Simulation summary

monoclinic HfO2 in P21/c was studied in LDA (remark: doubtful: it includes the strain energy of another functional's geometry), where its energy difference ΔE with respect to the Pca21 phase equals -17.30 meV/atom.